A pair made of interstitial carbon and a substitutional platinum dopant in Si-I (charge -1, spin 1/2, about Cs symmetry, nucleus: Si with 4 Si at 2.34 to 2.36 Å, 3.24 Å from the atom with the most spin, mean of 2 alike) was studied in PBEsol on HSE06 geometries (remark: another electronic state than HSE06's), where its spin density integrated over the atom's Voronoi cell equals 0.004 electrons.
A pair made of interstitial oxygen and oxygen replacing carbon in 4H-SiC [P6₃mc] (4H polytype, charge +1, spin 1/2, on the hexagonal site of C, about Cs symmetry, nucleus: Si with 4 C at 1.87 to 1.89 Å, 2.98 Å from the atom with the most spin) was studied in DD-PBE0 on HSE06 geometries (remark: this charge is never the stable one), where its spin density integrated over the atom's Voronoi cell equals 0.030 electrons.